Computed values

crystal, space group, case, theory, remark, result
Zn in place of one Si atom in the top plane of the Si-terminated MnP-type RhSi(011) surface, -, "shortest axis b, longest axis c", rev-vdW-DF2, this method missed its lab check on pure metals, substitutional energy of Zn at the Si site (μ_Zn and μ_Si from the pure solids) 0.75 eV; segregation energy ΔE_seg referenced to a like site 4.2 Å beneath the surface (negative values favour this site) -0.75 eV
Mo, Im-3m, "O trapped at a vacancy, O next to 5 Mo, including the vacancy's formation, O taken from O2 gas", r²SCAN, not checked against measurements, E_sol (no ZPE) 0.14 eV; solution energy E_sol including zero-point energy 0.17 eV
α-Al2O3, -, "complex formed by a vacant Al site and a substitutional N impurity at the O site, charge state -3, total spin 1/2, approximate point group C1", DD-PBE0 on HSE06 geometries, -, total aluminum spin population 0.01 electrons; total nitrogen spin population 0.88 electrons; total oxygen spin population 0.11 electrons
the gas-phase dissociative ionization e⁻ + YBr3 → YBr2 + Br⁺ + 2 e⁻, -, -, ωB97M-V//ωB97X-D3(BJ), not checked against measurements, 0 K thermochemical threshold energy 16.33 eV
amorphous InGaZnO4 (cooled at 3 K/ps), -, "Ga atom (bonded to 4 O; 3.46 Å from the defect) at an O vacancy holding two H (charge +2; as one H on metal and a hydroxyl; the missing O was bonded to 1 In, 1 Ga and 1 Zn; nearest metals In at 2.0 Å, Ga at 2.0 Å, Zn at 2.5 Å, Zn at 2.9 Å and Ga at 2.9 Å)", r²SCAN, "not checked against measurements; a learned potential made the glass; without the cell's charged background, about 0.2 eV higher per unit of positive charge; with the core hole its sign may differ", initial-state Ga 1s core-level shift (CLS) from the mean Ga binding energy in the defect-free film 0.05 eV; initial-state chemical shift of the Ga 1s XPS binding energy from the same atom's defect-free value 0.07 eV
amorphous TiO2 with 4.1 OH/nm², -, "reaction O-H* + MoF6 → O-MoF5* + HF (with that O pulled off the surface in the product's settled form), supercell area of 1.46 nm²", HSE06-D3(BJ)//r²SCAN+rVV10, not checked against measurements; one patch of a glass that a learned potential made, "adsorbed-product state energy with respect to the isolated reactants -0.37 eV; ΔE, separated reactants → separated products 0.01 eV; ΔE_rxn (separated reactants → separated products, surface annealed) -1.00 eV; gaseous product desorption energy 0.39 eV"
"bare CoSi2(111), ending in a Si-Co-Si trilayer", -, "N atom (bonded to 2 C and Sn, and to Si of the surface; N-C 1.46 to 1.47 Å, N-Sn 2.46 Å, N-surface Si 1.86 Å; one of 2 alike) of intact adsorbed Sn(NMe2)4, coverage 0.91 per nm²", r²SCAN on r²SCAN+rVV10 geometries, "partly dissociated, with a bond stretched by over 18%; at best metastable, as a reacted form is lower", "initial-state Bader charge of N (no core hole) -1.48 e; Bader atomic charge q(N) in the core-hole final state, hole charge counted -1.32 e; Bader electrons gained by the adsorbate upon core-hole creation (overestimates the charge transfer) 0.54"
"alpha-cristobalite SiO2 (101) surface, single silanol coverage 4.9 /nm²", -, "reaction O-Mo(NtBu)2(NMe2)* → O-Mo(NtBu)(NMe2)(NH)* + Me2C=CH2 (alkene elimination; following O-H* + Mo(NtBu)2(NMe2)2 → O-Mo(NtBu)2(NMe2)* + HNMe2; the grafted Mo is bonded to one O of the surface), surface supercell of 1.63 nm²", ωB97M-V//r²SCAN+rVV10, not checked against measurements, "reaction energy to the separated products 2.14 eV; reaction energy to the separated products at the best site found 1.28 eV; reaction energy to the adsorbed products, before desorption 1.57 eV; ΔE_des of the gaseous product 0.57 eV"
bare Ru(0001), -, "band of the C-H stretch of CH3 bonded to Ru and Si (the 2nd highest in wavenumber of 3 such; one mode per cell) at the reacting site before the step Cl* + SiMe3* → SiMe3Cl (earlier: SiMe3Cl dissociates at its bond to Cl), 1.0 nm² cell", r²SCAN+rVV10, -, mean bond length ⟨r⟩ of the stretching bonds 1.125 Å; axial component of the bond's Cartesian interatomic force constant 21.6 eV/Å²
gas-phase reaction Cu(OMe) → CuH + HCHO, -, -, transition-state theory on CCSD(T)//PBE0-D3(BJ), not checked against measurements; a large T1 diagnostic, base-10 logarithm of the high-pressure limiting rate constant (in s⁻¹) at 200 °C 1.9; base-10 logarithm of the high-pressure limiting rate constant (in s⁻¹) at 300 °C 3.9; base-10 logarithm of the high-pressure limiting rate constant (in s⁻¹) at 400 °C 5.2
the aqueous cleavage of the Si-O bond of Si(OSiH3)(OH)2-OH (a cluster model of SiO2) by H3PO4, -, "3 further explicit waters, etchant at 1 mol/L, associative path", r²SCAN-D4/SMD//B3LYP-D4, this method missed its lab check, activation free energy at 25 °C (largest rise from the reactants or any earlier minimum) 52.0 kJ/mol; log10(k_Eyring/s⁻¹) per bond at 25 °C with 1 mol/L etchant 3.7
NiSi, Pnma, off-center H on the Si site, r²SCAN + defect scattering theory, not checked against measurements, direction-averaged residual resistivity per atomic percent in the dilute limit 10.4 μΩ cm per at.%; a-axis residual resistivity per atomic percent in the dilute limit 7.46 μΩ cm per at.%; dilute-limit defect resistivity per at.% for current along b 11.4 μΩ cm per at.%; specific residual resistivity along the c axis (dilute limit) 12.4 μΩ cm per at.%
the reaction CH3CH2CH2C* → CH3CH2CHC* + H* on Si-terminated ZrSi2(021) (axes c < a < b), -, -, rev-vdW-DF2, -, "length of the breaking C-H bond in the transition state 1.44 Å; magnitude of the imaginary vibrational wavenumber at the saddle point, slab kept rigid 874 cm⁻¹; net QTAIM charge on the adsorbate in the transition state -1.48 e; ZPE correction to Ea,fwd -0.15 eV"
Al0.67Sc0.33N in the sodium chloride structure with Ti occupying 2.08% of the cation positions and C occupying 2.08% of the anion positions, -, "zero pressure, one Al31Sc16TiCN47 SQS", r²SCAN+rVV10, -, V/N_cation 18.79 Å^3
gas-phase dissociation Si(OMe)2(OEt) → Si(OMe)(OEt) + OCH3, -, -, ωB97M-V//ωB97X-D3(BJ), not checked against measurements, BDE(0 K) 2.61 eV
bare Si0.5Ge0.5(100) in the p(2×2) buckled-dimer reconstruction, -, "C atom (bonded to 3 H and O) of intact adsorbed MeOH, adsorption density 0.82 nm⁻²", r²SCAN ΔSCF on r²SCAN+rVV10 geometries, "not checked against measurements; one random arrangement of the alloy; less sure, as electrons probably drifted into a level that the hole pulls down", C 1s CLS (reference: C bonded to 3 H and O in gas-phase MeOH) -0.42 eV; final-state (screening) part of the C 1s shift (relative to C bonded to 3 H and O in gaseous MeOH) -2.45 eV
GeSi3, P-4m2, "Co on Ge's site, an ordered alloy, in the growth that favours it most, with chemical potentials relative to the elements of -1.23 eV for Co and 0 eV for Ge", r²SCAN with HSE06 band edges, not checked against measurements, defect formation energy of the +1 charge state for EF at the valence band edge 2.85 eV; defect formation energy of the 0 charge state for EF at the valence band edge 3.06 eV; defect formation energy of the -1 charge state for EF at the valence band edge 3.73 eV; defect formation energy of the -2 charge state for EF at the valence band edge 4.99 eV; formation energy with the Fermi level at midgap 3.06 eV
Cu_5 on clean RuAl(110), -, unreacted adsorbed state, GGA-PBEsol, the same calculation in r2SCAN+rVV10 missed its lab check, energy of the heaped or upright form less the flat-lying form 0.64 eV
Si(100) 2×1 with both atoms of every dimer bearing one Cl, -, "etch step (*Ge)2SiCl2 + Cl2(g) → (*Ge)SiCl3 + *GeCl (Cl2 breaking the Si-Ge back bond; once the site has reacted with 1 Cl2; Ge in place of three of the site's Si neighbours), cell area 1.18 nm²", r²SCAN+rVV10, includes the strain of a crowded layer, Si-Cl distance of the newly formed bond in the product 2.08 Å; Ge-Cl distance of the newly formed bond in the product 2.27 Å
Rh(CO)2 + SiCl4 abstraction channel of the gas-phase RhCl(CO)2 + SiCl3 reaction, -, -, ωB97X-D3(BJ), -, R_Rh–Cl (reacting bond in reactant 1) 2.24 Å; Mayer bond index for the Rh-Cl bond that reacts in the first reactant 0.84; Hirshfeld stockholder charge of the first reactant's rhodium atom 0.27 e
amorphous indium zinc oxide with an atomic In:Zn ratio of 1:3, -, "O atom (neighbours Zn at 2.08 Å (which has 5 O), Zn at 2.09 Å (5 O), In at 2.10 Å (5 O), In at 2.12 Å (5 O)), pristine structure from quench run 2, 1 eV line broadening, absolute energy scale set by the measured peak of ZnO", r²SCAN with half a core hole, not checked against measurements; a learned potential made the glass, X-ray absorption cross-section σ at O K-edge peak 1 of 2 0.75 Mb; X-ray absorption cross-section σ at the 2nd of 2 O K-edge peaks 1.14 Mb
cleavage of Si3H8* into SiH3SiH2* and SiH3* on IrSi(011) terminated by Si (axis convention b < a < c), -, -, harmonic transition-state theory on rev-vdW-DF2, "this method missed its lab check on barriers; an adsorbate has partly split; it probably has a faster way to split; only an estimate, as no saddle converged", "common logarithm of the rate constant of the back reaction in s⁻¹ per site, at 300 °C and unit coverages -11.9"
gaseous VBr2⁻, -, "quintet, anion of: vanadium dibromide", ωB97X-D3(BJ), -, V–Br distance (center to ligand) 2.488 Å; bond angle ∠(Br–V–Br) 180 deg
amorphous In-Ga-Zn oxide (In:Ga:Zn = 1:3:6), -, "O atom (neighbours Ga at 1.91 Å (which has 4 O), Zn at 1.93 Å (4 O), Zn at 2.01 Å (4 O), Zn at 2.11 Å (4 O)), defect-free, quenched sample 4, 1 eV broadening, energy scale calibrated to ZnO's measured peak", r²SCAN with half a core hole, not checked against measurements; a learned potential made the glass, X-ray absorption cross-section σ at O K-edge peak 1 of 2 1.20 Mb; X-ray absorption cross-section σ at the 2nd of 2 O K-edge peaks 1.11 Mb